We ran HSE06+D3 on ZrP2O6H2 [P-3m1] and found that its effective mass of electrons is 1.02 m₀.
We ran PBEsol on tetragonal La₂Pd₃CuGa₄ [#115] and found that its mean atomic volume is 18.9 Å^3/atom.